Calculated properties

RbCuTe (P-6m2, No. 187) was studied in TASK, where its calculated VBM–CBM gap equals 1.6 eV.
Within r²SCAN, TaW2MoP4 (Amm2, No. 38) is found to have a density of electronic states g(E) within roughly 0.2 eV on either side of the Fermi level of 0.359 states/eV per atom.
Within PET-OMat-S (machine-learned potential), InBiO2 (P63/mmc) (-3.6% biaxial strain in the (11-20) plane) is found to have a strain energy E_s of 30.29 meV per atom and an average in-plane normal stress (+ tensile, − compressive) of -8.140 GPa.
ordered MgNi2As1.5P0.5 (Amm2, No. 38) was studied in PBEsol+DMFT, where its largest screened d-shell local moment in the paramagnetic phase equals 0.051 Bohr magnetons, its largest instantaneous d-shell moment m_inst equals 0.957 Bohr magnetons and its m*/m_band equals 1.201.
Ag2GeSTe2 (P3m1, No. 156) was studied in HSE06, where its calculated VBM–CBM gap equals 0.0 eV.
Al (Pm-3n) was studied in PBEsol+D3(BJ), where its calculated VBM–CBM gap equals 0.0 eV. When Al (phase not stated) is measured, the band gap is 0 eV (a metal, no gap).
Within r²SCAN, Ti2NbC (C2/m) is found to have a lowest Γ-point phonon frequency excluding acoustic modes (imaginary reported as negative) of 61.09 cm-1.
Sr4Bi2O (I4/mmm, No. 139) was studied in PBEsol+D3, where its mean atomic volume equals 30 Å^3/atom.
Within PET-OMat-S (machine-learned potential), V2PtC (R3m, No. 160) is found to have a formation energy of -0.6 eV/atom.
Within r²SCAN, Al4HfTiO10 (Amm2) (remark: doubtful: the cell and its end members may not have kept one structure) is found to have an E_mix (ref. Al2TiO5 and Al2HfO5, both Cmcm) of 3.019 meV per atom.
tetragonal tungstic oxide (P4/nmm, No. 129) (sheared by +1.5% between the [001] and [110] axes) was studied in HSE06, where its calculated VBM–CBM gap equals 1.8 eV. When unstrained WO3 (γ, monoclinic I) is measured, the band gap is 2.6 eV (298 K).
Within rVV10, BiSb3Se4Te2 (R3m, No. 160) (remark: doubtful: the gap is so narrow that the bands may be inverted) is found to have a hole effective mass (harmonic mean over directions) of 0.133 m₀.
ZrSnBr8 (P2, No. 3) was studied in r²SCAN+D3(BJ)-ATM, where its lowest Γ-point phonon frequency excluding acoustic modes (imaginary reported as negative) equals 30.33 cm-1, its average ε_∞ equals 3.934 and its mean long-wavelength refractive index equals 1.983.
Within WC, Rb2SrSe2O8 (R-3m, No. 166) is found to have a formation energy of -1.4 eV/atom.
Within LDA, Au2MgZn (P4/mmm) (on the lattice of Au2AgZn) (remark: doubtful: it relaxed to a cell whose proportions differ from the given one's by over 8%) is found to have a lowest Γ-point phonon frequency excluding acoustic modes (imaginary reported as negative) of 71.89 cm-1.
Ca3AlGa2Si2NbO14 (C2, No. 5) was studied in r²SCAN+D3(BJ) (remark: doubtful: it includes the strain energy of another functional's geometry), where its E_mix (ref. Ca3Al3Si2NbO14 and Ca3Ga3Si2NbO14, both P321) equals 0.359 meV per atom.
Within r²SCAN+D3(BJ)-ATM, Na3InP2 (Ibam, No. 72) (-3% isotropic strain within the (001) plane) (remark: without LO-TO splitting) is found to have an ω_max(Γ) of 301 cm-1.
Au2HgSiS3Se (Cm, No. 8) was studied in RS-DDH, where its calculated direct band gap equals 1.254 eV.
Sr4PBiO (I4mm, No. 107) was studied in PBEsol, where its compression modulus equals 44 GPa.
Within PBEsol, K2GeBr4 (C2/m, No. 12) (-1% isotropic strain within the (001) plane) is found to have a strain energy E_s of 0.601 meV per atom and an average in-plane normal stress (+ tensile, − compressive) of -0.320 GPa.
Ni2In3 (P-3m1, No. 164) (+0.8% axial strain in the [11-20] direction) was studied in r²SCAN, where its density of electronic states g(E) within roughly 0.2 eV on either side of the Fermi level equals 0.316 states/eV per atom, its strain energy E_s equals 0.491 meV per atom and its applied uniaxial stress (σ > 0 for tension) equals 1.017 GPa.
Within SCAN, KAgO2 (C2/m, No. 12) is found to have a mean atomic volume of 16 Å^3/atom.
Within r²SCAN, Hf2Mn3Ir (R-3m, No. 166) (remark: not the ground state) is found to have a density of electronic states g(E) within roughly 0.2 eV on either side of the Fermi level of 0.588 states/eV per atom, a spin polarisation near the Fermi level of 11.54 % and a max. atomic spin moment m_s of 3.252 Bohr magnetons.
Within LDA, CsSrSb (P4/nmm, No. 129) is found to have a mean atomic volume of 44 Å^3/atom.
Within PET-MAD-S 1.6 (machine-learned potential), ZrCoBi (F-43m, No. 216) (-1% axial strain in the [110] direction) is found to have a mean atomic volume of 20 Å^3/atom.
ordered Zr0.25Hf0.75C (Pmmm, No. 47) (at the lattice parameters of ZrNb3C4) was studied in OFR2, where its density of electronic states g(E) within roughly 0.2 eV on either side of the Fermi level equals 0.130 states/eV per atom.
Within r²SCAN, BaLaNi2Sb2 (P-3m1) is found to have a density of electronic states g(E) within roughly 0.2 eV on either side of the Fermi level of 0.554 states/eV per atom.
Within HISS, CuAl2-type AgIn2 (at p = 0.5 GPa) is found to have a calculated VBM–CBM gap of 0.0 eV. In the lab, AgIn2 (C16, I4/mcm) at ambient pressure shows a band gap of 0 eV (a metal, no gap).
Within rev-vdW-DF2, In4AlGaP4Sb2 (P1, No. 1) (remark: doubtful: it includes the strain energy of another functional's geometry) is found to have a formation energy of -0.2 eV/atom.
Within WC, L12-ordered NiPt3 is found to have a calculated VBM–CBM gap of 0.0 eV.
Mo2Pt3Ni (P-6m2, No. 187) was studied in PBEsol, where its compression modulus equals 274 GPa.
CuAuSn (I4/mmm) (+1.5% uniaxial strain along [110]) was studied in PBEsol, where its density of electronic states g(E) within roughly 0.2 eV on either side of the Fermi level equals 0.295 states/eV per atom, its strain energy E_s equals 1.053 meV per atom and its applied uniaxial stress (σ > 0 for tension) equals 1.089 GPa.